{"formula": "clean (100)-oriented TiN surface", "case": "reaction [C6H6N]* + RuCpEt(CO)2 → Et* + [C6H6N]Ru(C5H5)(CO)2 (RuCpEt(CO)2 = dicarbonyl(cyclopentadienyl)(ethyl)ruthenium) at a full inhibitor layer of aniline (bound by aniline → C6H6N* + ½ H2; 4.5 per nm²), supercell area 1.78 nm², p_gas = 10 Pa", "xc": "transition-state theory on optB88-vdW//r2SCAN+rVV10", "remark": "not checked against measurements; from a constrained structure, not a true saddle; the final products' energy is unknown; with estimated vibrations", "log₁₀ of the net reaction rate per surface site (s⁻¹) at 150 °C, side reactions ignored": -69.5, "log₁₀ of the net reaction rate per surface site (s⁻¹) at 250 °C, side reactions ignored": -56.6, "log₁₀ of the net reaction rate per surface site (s⁻¹) at 350 °C, side reactions ignored": -47.8}
{"formula": "pristine Cu(111)", "case": "reaction TiI4 → TiI3* + I*, 0.88 nm² supercell", "xc": "RPBE//r2SCAN+rVV10", "remark": "not checked against measurements", "energy of the adsorbed products relative to the separated reactants [eV]": -0.23}
{"formula": "bare W(110)", "case": "reaction Ru(tmm)(CO)3 → C7H5O3Ru* + H* (by C-H scission; Ru(tmm)(CO)3 = tricarbonyl(trimethylenemethane)ruthenium) at a full inhibitor layer of butanethiol (bound by BuSH → C4H9S* + ½ H2; 6.1 per nm²), less one molecule per cell,, 1.48 nm² cell, gas at 10 Pa", "xc": "transition-state theory on optB88-vdW//r2SCAN+rVV10", "remark": "not checked against measurements; the reference layer relaxed to a lower form; with estimated vibrations", "Arrhenius activation energy referenced to the adsorbed state at 250 °C [eV]": 1.71, "log10 of the surface reaction rate constant relative to the adsorbed state, k in s⁻¹, T = 250 °C": -6.2, "common logarithm of the rate coefficient for the reverse process (per second) at 250 °C": 2.6, "log10 of the reactive sticking coefficient at 250 °C": -17.7}
{"formula": "non-crystalline HfO₂ with 6.7 surface OH groups per square nanometer", "case": "reaction O-[C4H12NSi]* + Hf(NEtMe)4 → O-Hf(NEtMe)3* + [C4H12NSi]NEtMe (Hf(NEtMe)4 = tetrakis(ethylmethylamido)hafnium) at a full inhibitor layer of bis(dimethylamino)dimethylsilane (bound by SiMe2(NMe2)2 + H* → SiC4H12N* + C2H7N; 1.7 per nm²), supercell area 1.19 nm², p_gas = 10 Pa", "xc": "transition-state theory on r2SCAN+rVV10", "remark": "not checked against measurements; a higher saddle may lie on the way; from a constrained structure, not a true saddle; one patch of a glass that a learned potential made; other bonds change too; the true top may be higher; with estimated vibrations", "log10 of the surface reaction rate constant relative to the adsorbed state, k in s⁻¹, T = 250 °C": -7.0}
{"formula": "non-crystalline SiO₂ with 4.1 surface OH groups per square nanometer", "case": "reaction [C4H9O3P]H* + Hf(MeCp)2Me(OMe) → [C4H9O3P]Hf(MeCp)2(OMe)* + CH4 (Hf(MeCp)2Me(OMe) = methoxo(methyl)bis(methylcyclopentadienyl)hafnium) at a full inhibitor layer of butylphosphonic acid (bound by BuPO3H2 + OH* → PC4H10O3* + H2O; 3.4 per nm²), supercell area 1.45 nm², p_gas = 10 Pa", "xc": "transition-state theory on ωB97M-V//r2SCAN+rVV10", "remark": "not checked against measurements; from a constrained structure, not a true saddle; one patch of a glass that a learned potential made; the slab has a lower form; the top may be a constrained point on the way into the layer; with estimated vibrations", "log10 of the surface reaction rate constant relative to the adsorbed state, k in s⁻¹, T = 250 °C": -0.5, "log10 of the reactive sticking coefficient at 250 °C": -10.3}
{"formula": "pristine Ru(0001)", "case": "HfCl4 adsorbed on a full inhibitor layer of 1-octanethiol (bound by OctSH → C8H17S* + ½ H2; 5.7 per nm²), supercell area 1.57 nm², p_gas = 10 Pa", "xc": "transition-state theory on rev-vdW-DF2//r2SCAN+rVV10", "remark": "not checked against measurements; with estimated vibrations", "base-10 logarithm of the equilibrium fractional coverage of the intact adsorbate at 250 °C, without reactions": -10.9}